First-principles data

K₄PtPdC₄ [P3̄m1, No. 164] by WC (remark: doubtful) → hole eff. mass (directional harmonic avg.) 0.612 m_0
Mg2Zn4Se3Te3 [P3m1] by DFT (r2SCAN) → hole eff. mass (directional harmonic avg.) 0.346 m_0
CuHgSBr [Pmma], +1% biaxial strain in the (100) plane by DFT-PBE (remark: doubtful) → hole eff. mass (directional harmonic avg.) 1.076 m_0
Pb₂TiZrO₆ [P4/mmm, No. 123] by rSCAN → hole eff. mass (directional harmonic avg.) 0.465 m_0
HfTiSnSiO8 [I-4m2], at 8 GPa by DFT (r2SCAN) → hole eff. mass (directional harmonic avg.) 1.450 m_0
B₆Sb [R3̄m, No. 166] by revPBE → hole eff. mass (directional harmonic avg.) 0.524 m_0
GeSi₂N₄ [Cc, No. 9], uniaxially strained by +1% along [010], zero transverse strain by DFT (LDA) (remark: doubtful) → hole eff. mass (directional harmonic avg.) 1.330 m_0
In₆WO₁₂ [R3̄, No. 148], under biaxial strain of +4.5% in the (0001) plane by DFT-PBEsol → hole eff. mass (directional harmonic avg.) 4.267 m_0, mean biaxial stress (tension positive) 9.123 GPa
Al₄PAs₂Sb [Amm2, No. 38], in the unit cell of Ga₄PAs₂Sb by DFT-PBEsol → hole eff. mass (directional harmonic avg.) 0.233 m_0
Ga₂Al₂SnO₈ [C2/m, No. 12], uniaxial strain ε = +3% along [001] by revPBE (remark: doubtful) → hole eff. mass (directional harmonic avg.) 2.787 m_0
Al₅P₂As₃ [R3m, No. 160] by DFT-PBEsol → hole eff. mass (directional harmonic avg.) 0.284 m_0
ScInN2 [R-3m] by DFT (LDA) → hole eff. mass (directional harmonic avg.) 0.410 m_0
Cs₄BiTaCl₁₂ [R3̄m, No. 166], under biaxial strain of -1% in the (0001) plane by WC → hole eff. mass (directional harmonic avg.) 3.212 m_0
Ba₂PbTi₃O₉ [P3̄m1, No. 164] by LDA+U (remark: doubtful) → hole eff. mass (directional harmonic avg.) 0.820 m_0
10H-ZnS, uniaxially strained by -1.5% along [112̄0], zero transverse strain by DFT (LDA) → hole eff. mass (directional harmonic avg.) 0.398 m_0 [experimental value: unstrained ZnS (phase not stated): hole mass = 0.59 m_e]
Li3AsO4 [Pmn21], +0.5% biaxial strain in the (001) plane by r2SCAN+D4 → hole eff. mass (directional harmonic avg.) 2.977 m_0